Computed values

At the r²SCAN level, LiAg<sub>3</sub>Bi<sub>4</sub>Zr<sub>2</sub>O<sub>8</sub>Se<sub>4</sub> (C222, No. 21) shows a calculated E<sub>g</sub> of 1.05 eV. According to PBEsol, a (100)-oriented PbSn<sub>4</sub>SeTe<sub>4</sub> surface (I4/mmm, No. 139) (6.6 Å film) has a work function φ of 4.27 eV. At the r²SCAN level, FeSbTe (P21/c) shows a calculated E<sub>g</sub> of 0.48 eV. According to PET-MAD-S 1.6 (machine-learned potential), Ca3WN3 (P63/m) (remark: without LO-TO splitting) has a highest-frequency Γ mode without LO–TO splitting of 739 cm-1. According to BLYP, LaNiBi (F-43m, No. 216) has a heat of formation of -0.72 eV/atom. At the rev-vdW-DF2 level, a two-dimensional structure of ZrTi<sub>2</sub>SnSe<sub>8</sub> (P2/m, No. 10) (1 layer) (remark: doubtful) shows a work function φ of 5.70 eV. According to PBEsol, Ti<sub>3</sub>RuCu<sub>2</sub> (P4/mmm, No. 123) has a density of states within about 0.4 eV of the Fermi energy of 0.972 states/eV per atom, a degree of spin polarisation around E<sub>F</sub> of 1.95 % and a maximum spin magnetic moment on a single atom of 0.527 μ_B. According to PET-OMAD-S (machine-learned potential), TaTiMoPt (I4/mmm) has a bulk modulus B of 208 GPa. According to PET-OMAD-S (machine-learned potential), a neutral C vacancy in NbAlC (P4/nmm) (48-atom cell, from the pure elements) has a defect formation enthalpy ΔH<sub>f</sub> of 0.47 eV. At the HSE12s level, a (11-20)-oriented Ni<sub>3</sub>Fe surface (R-3m, No. 166) (6.2 Å film) (remark: doubtful: the run may have ended in a false, metastable or unconverged electronic or spin state) shows a density of states within about 0.2 eV of the Fermi energy of 0.185 states/eV per atom, a degree of spin polarisation around E<sub>F</sub> of 18.15 % and a maximum spin magnetic moment on a single atom of 3.450 μ_B. At the BLYP level, the (110) surface of Mg3BN3 (P4/mmm) (8.7 Å film) (remark: doubtful: it includes the strain energy of another functional's geometry) shows an E<sub>surf</sub> of 0.47 J/m^2. At the mBEEF level, a substitutional tantalum impurity at the vanadium site (6-fold site) in V<sub>4</sub>C<sub>3</sub>Si (P6<sub>3</sub>/mmc, No. 194) (4.17% Ta) shows a density of states within about 0.4 eV of the Fermi energy of 0.609 states/eV per atom. At the HISS level, neutral antisite bismuth on the rhodium sublattice in RhAu<sub>2</sub>Bi<sub>4</sub> (C2/m, No. 12) (28-atom cell) shows a density of states within about 0.4 eV of the Fermi energy of 0.388 states/eV per atom. According to HSE06, F substituting for N (site 1 of 3) in Ti4CrC2N3 (R3m) (1 in 12) has a maximum spin magnetic moment on a single atom of 2.534 μ_B. At the r²SCAN level, the neutral rhenium vacancy in a sheet of ReOF<sub>2</sub> (32-atom cell) (remark: doubtful) shows a work function φ of 7.21 eV. At the PBEsol level, CrFe2Al (P4/mmm) (remark: doubtful) shows a degree of spin polarisation around E<sub>F</sub> of 6.36 %. According to PET-OMat-S (machine-learned potential), the (100) surface of CaCuAl (Pnma) (10.5 Å film) has an E<sub>surf</sub> of 0.96 J/m^2. At the r²SCAN level, a (100) film of MoIr8 (about 8 Å thick ({110} on the underlying cubic axes), with Pd for the outermost Ir) shows a work function φ of 4.58 eV. At the HLE16 level, a substitutional cadmium impurity at the aluminum site (6-fold site) in mullite-type Bi<sub>2</sub>Al<sub>4</sub>O<sub>9</sub> (1 in 8) (remark: doubtful) shows a total spin moment per cell of 1.001 μ_B. According to MACE-MPA-0 (machine-learned potential), Sc<sub>4</sub>AlN<sub>3</sub> (P6<sub>3</sub>/mmc, No. 194) has a G<sub>H</sub> of 99.22 GPa, a modulus of elasticity (Hill average) of 234.4 GPa, a C11 of 282.9 GPa, a C12 of 60.03 GPa, a C13 of 38.68 GPa and a C33 of 263.8 GPa. According to PET-OMAD-S (machine-learned potential), a (110)-oriented AgCu<sub>6</sub> surface (Immm, No. 71) (6.3 Å film) has an E<sub>surf</sub> of 1.49 J/m^2. At the r²SCAN level, GaFe<sub>3</sub>N<sub>4</sub> (P-43m, No. 215) shows a crystal density of 6.113 g/cm3, a mean nearest-neighbour (NN) spacing of 1.853 Å, a unit-cell edge length a of 4.303 Å, a mean interatomic distance between gallium and its 4 nearest neighbouring atoms of 1.929 Å and a mean interatomic distance between iron and its 4 nearest neighbouring atoms of 1.842 Å. At the HSE06 level, Pt substituting for Rh in Ba6RhPd2Au (R3) (1 in 4) (remark: doubtful: the cells may differ in a second way, such as a distortion that only some of them made, so their differences needn't come from the stated change) shows a density of states within about 0.4 eV of the Fermi energy of 0.533 states/eV per atom. At the HSE12s level, N substituting for O (site 3 of 8) in NbTi3O8 (Cm) (1 in 24) shows a density of states within about 0.4 eV of the Fermi energy of 0.212 states/eV per atom.